Simulation summary

* CoCuIn2 [P4/mmm, #123]: DFT (PBEsol) (remark: not the ground state) total magnetic moment per atom 0.16 μB/atom
* Cu3Pb [P-6m2, #187]: r2SCAN+D3(BJ) (remark: doubtful: it includes the strain energy of another functional's geometry) E_f 0.41 eV per atom
* NaLiClI [R3m, #160], at 2 GPa: DFT (PBE) volume 23.5 Å3/atom
* K2TaCl6 [Fm-3m, #225], at 0.5 GPa: DFT (PBEsol) density of states within about 0.2 eV of the Fermi energy 0.756 states/eV per atom
* VFeP2S6 [C2, #5], at 1 GPa: HSE06 hybrid DFT (remark: doubtful: the step to a band edge, which was taken from another method's bands, may not hold here) calculated bandgap energy 2.23 eV
* HfSnS4 [Cm]: AM05 (remark: doubtful: the gap is so narrow that the bands may be inverted) orientationally averaged effective hole mass (harmonic average) 1.234 m_e
* Mo4FeS8 [F-43m, #216]: DFT (PBEsol) density of states within about 0.4 eV of the Fermi energy 0.637 states/eV per atom, spin polarization near EF -12.77 %, maximum local spin moment 3.071 μB
* Hf8C3N3 [C2/m, #12], (001) in-plane biaxial strain of -2%: r2SCAN meta-GGA calculated bandgap energy 0.00 eV
* Fe2PtNi [Pmmm, #47], (010) in-plane biaxial strain of -1.6%: EAM (force field) volume 11.7 Å3/atom
* SnAg2Cu [Fm-3m, #225], at 12 GPa: DFT (PBE) a 6.383 angstrom, volumetric mass density 10.16 g/cm3, mean NN distance 2.764 angstrom, mean distance between the copper site and the 8 closest atoms 2.764 angstrom
* NaCl-type AgI, (001) in-plane biaxial strain of +1.6%, no out-of-plane cell relaxation: GFN1-xTB (tight binding) calculated bandgap energy 1.68 eV [experiment: unstrained AgI (phase not stated): band gap = 2.8 eV (direct)]
* CdHgPBr [Pmm2, #25]: DFT (PBEsol) first-shell Br bond distance (max.) 3.071 angstrom
* β-NaS [P63/mmc], +1.5% biaxial strain in the (11-20) plane: DFT (PBEsol) (remark: doubtful) average electronic part of the relative permittivity 4.260, direction-averaged n(0) 2.064
* BaSrZr2O6 [Imm2], at 16 GPa: r2SCAN meta-GGA electron band mass 0.65 m_e
* HfZrS4 [Pmmn, #59]: DFT (PBEsol) electron band mass 0.51 m_e
* Fe2PtPd [Pmmm]: DFT (PBE) total magnetic moment per atom 1.65 μB/atom